DFT results

N replacing O, plus added H, near the interface of an amorphous Al2O3 layer on amorphous InGaZn4O7, 2.2 Å into the a-InGaZn4O7 from interface 1 by DFT-r2SCAN (remark: one site in one model; this method missed its lab check) → N-H bond length, charge state 0 1.021 Å, N-H stretch harmonic vibrational frequency in the 0 charge state 3402 1/cm, fundamental N-H stretch frequency (anharmonic), charge state 0 3243 1/cm, harmonic N-D bond-stretching wavenumber, charge state q = 0 2485 1/cm, anharmonic N-D stretch wavenumber at charge state 0 2400 1/cm
an N dangling bond (backed by two Si) with added H near the interface of Si3N4 on Si(001), 0.1 Å into the amorphous Si3N4 from interface 2 by DFT-r2SCAN (remark: one site in one model; this method missed its lab check) → N-H bond length, charge state 0 1.027 Å, N-H stretch harmonic vibrational frequency in the 0 charge state 3256 1/cm, fundamental N-H stretch frequency (anharmonic), charge state 0 3021 1/cm, harmonic N-D bond-stretching wavenumber, charge state q = 0 2379 1/cm, anharmonic N-D stretch wavenumber at charge state 0 2255 1/cm